alpha-Al2O3 (space group R-3c), Ga on Al's site next to Mg on Al's site, charge 0, spin 1/2, about C1 symmetry by PBEsol on HSE06 geometries => net spin on all the Al atoms 0.00 electrons, net spin on all the Ga atoms 0.00 electrons, net spin on all the Mg atoms 0.00 electrons, net spin on all the O atoms 1.00 electrons
wurtzite AlN (space group P63mc), Ti on Al's site next to Zn on Al's site, charge +1, spin 1/2, about Cs symmetry by DD-PBE0 on HSE06 geometries => net spin on all the Al atoms 0.00 electrons, net spin on all the N atoms 0.95 electrons, net spin on all the Ti atoms 0.00 electrons, net spin on all the Zn atoms 0.05 electrons
ordered Hf0.5Zr0.5O2 (space group Pc), W incorporated on the Hf sublattice paired with Al incorporated on the Zr sublattice (W_Hf–Al_Zr), spin-3/2 center of approximate C1 symmetry in the -2 charge state, polar o-phase, Hf and Zr ordered on alternate (001) planes by r2SCAN on HSE06 geometries => net spin on all the Al atoms 0.01 electrons, net spin on all the Hf atoms 0.04 electrons, net spin on all the O atoms 0.64 electrons, net spin on all the W atoms 2.15 electrons, net spin on all the Zr atoms 0.16 electrons